Computed values

At the DFT (PBEsol) level, a (10-10) slab of Sc₄AgZn₂Al (R-3m, No. 166) (6.8 Å thick) shows a density of states within about 0.2 eV of the Fermi level of 1.097 states/eV per atom.

At the HISS level, a (100) film of Fe₃Ir (thickness ≈ 8 Å, indexed as {0001} in the underlying hexagonal cell) shows a calculated band gap of 0.00 eV.

According to optB86b-vdW, v(Bi)× in SrBi₂O₆ (P6₃/mcm, No. 193) (vs. pure elements, 36 atoms/cell) (remark: doubtful: it includes the strain energy of another functional's geometry) has a formation energy of 10.70 eV.

At the PET-OMat-S (machine-learned potential) level, a (100) slab of Cd₃SnSe₄ (I-42m, No. 121) (15.6 Å thick) shows a surface energy of 0.50 J/m2.

According to DFT (PBEsol), Ca₃MnGa₃Ge₂ (P-62m, No. 189) has a density of states within about 0.2 eV of the Fermi level of 0.406 states/eV per atom, a spin polarisation near the Fermi level of -49.86 %, a shear modulus (Hill average) of 45.93 GPa, a Young's modulus (Hill average) of 110.5 GPa, an elastic constant C11 of 110.6 GPa and an elastic constant C12 of 30.75 GPa.

At the WC level, a (100) slab of ScInZnSe₃ (P2₁/m, No. 11) (14.6 Å thick) shows an ionization potential of 4.96 eV.

According to r2SCAN+D3(BJ)-ATM, Hf2Pt9Ga (P4/mmm) has a density of states within about 0.4 eV of the Fermi level of 0.359 states/eV per atom.

According to vdW-DF3-opt2, the (100) surface of MgY2S3 (I4/mmm) (7.6 Å film) (remark: doubtful) has a density of states within about 0.2 eV of the Fermi level of 0.478 states/eV per atom.

According to SCAN, v(Zr)× in a sheet of Hf₂ZrS₄Se₂ (36-atom simulation cell) has a work function of 6.60 eV.

According to DFT (r2SCAN), scandium monotelluride (P4/nmm, No. 129) has a density of states within about 0.2 eV of the Fermi level of 0.606 states/eV per atom and a mean Fermi velocity of 3.873 10⁵ m/s.

According to PET-OMat-S (machine-learned potential), Ni(P)× in CeNi₂P₂ (I4/mmm, No. 139) (vs. pure elements, 25 atoms/cell) has a formation energy of 1.26 eV.

At the DFT (PBEsol) level, Ti₂Rh₄Ni₂B (I4/mmm, No. 139) shows a density of states within about 0.2 eV of the Fermi level of 0.643 states/eV per atom, a shear modulus (Hill average) of 97.14 GPa, a Young's modulus (Hill average) of 257.1 GPa, an elastic constant C11 of 405.0 GPa, an elastic constant C12 of 157.5 GPa and an elastic constant C13 of 178.4 GPa.